First-principles data

r2SCAN run on (202̄1) CaZn₂N₂ surface in P3̄m1 finished: E_surf = 1.1 J m-2